Calculated properties

orthorhombic In5P2As2Sb (Imm2) by PET-OMAD-S (machine-learned potential) → enthalpy of formation -0.16 eV per atom
hexagonal Ti2In (P63/mmc) by HSE06 → enthalpy of formation -0.15 eV per atom
TaNi2Cu (I-4m2) by r²SCAN → enthalpy of formation -0.13 eV per atom
BaSiF6 (Fm-3m) by LDA → enthalpy of formation -3.73 eV per atom [lab value: BaSiF6 (R-3m): formation enthalpy -2894 kJ/mol, or -3.749 eV/atom (298 K)]
BeZnSe2 (Pmc21) by PET-MAD-S 1.6 (machine-learned potential) → enthalpy of formation -0.89 eV per atom
rhombohedral LaInTe2 (R3m) by mBEEF → enthalpy of formation -1.14 eV per atom
CsRbCaBr4 (I4mm) by LDA → enthalpy of formation -2.25 eV per atom
monoclinic SrYO4 (Cm) by TM (remark: doubtful: it includes the strain energy of another functional's geometry) → enthalpy of formation -2.42 eV per atom
tetragonal PdPt5Sn2 (I4/mmm) by revTPSS (remark: doubtful: it includes the strain energy of another functional's geometry) → enthalpy of formation -0.51 eV per atom
hexagonal Tl3CO3F (P63/m) by LDA → enthalpy of formation -1.46 eV per atom
HfTi5C6 (P-3m1) by r²SCAN → enthalpy of formation -1.03 eV per atom
orthorhombic CdAlAsO (Pca21) by GGA-PBEsol → enthalpy of formation -0.92 eV per atom
rhombohedral Mg2CdHg4Te7 (R3m) by rev-vdW-DF2 (remark: doubtful: it includes the strain energy of another functional's geometry) → enthalpy of formation -0.33 eV per atom
cubic In3VSe4 (I-43m) by GGA-PBEsol → enthalpy of formation -0.41 eV per atom
monoclinic Cd3Ga3As3SeS2 (Cm) by GGA-PBEsol → enthalpy of formation -0.45 eV per atom
tetragonal TiIn3 (I4/mmm) by rMS-RPBEl → enthalpy of formation -0.11 eV per atom
triclinic Ta2AgCl12 (P-1) by LDA (remark: doubtful: it includes the strain energy of another functional's geometry) → enthalpy of formation -1.31 eV per atom
monoclinic CsVI6 (C2/m) by r²SCAN (remark: doubtful: it relaxed to a cell whose proportions differ from the given one's by over 8%) → enthalpy of formation -0.89 eV per atom
trigonal In2Al2AsSb3 (P3m1) by LAK → enthalpy of formation -0.30 eV per atom
orthorhombic SnCSi (Imm2) by r2SCAN+SOC → enthalpy of formation 0.58 eV per atom
rhombohedral Cd4HgTe5 (R3m) by LDA → enthalpy of formation -0.20 eV per atom
Sr3In4O9 (R3) by BLYP (remark: doubtful: it includes the strain energy of another functional's geometry) → enthalpy of formation -2.07 eV per atom
tetragonal MgNi2B2 (I4/mmm) by LDA → enthalpy of formation -0.30 eV per atom
Pt2PdSn (P4/mmm) by SOGGA → enthalpy of formation -0.50 eV per atom